Task: estimate the DD-PBE0 on HSE06 geometries result for Zr on Ga's site in zinc-blende GaAs in F-43m (charge 0, spin 1/2, about D2 symmetry, nucleus: As with 4 Ga at 2.44 to 2.46 Å, 6.2 Å from the atom with the most spin, mean of 4 alike) (remark: the isotropic part lacks core polarization).
Answer: ⁷⁵As isotropic hyperfine coupling constant a$_{iso}$ 8.92 MHz and axial hyperfine interaction parameter b for ⁷⁵As (where A∥ = a + 2b) 0.73 MHz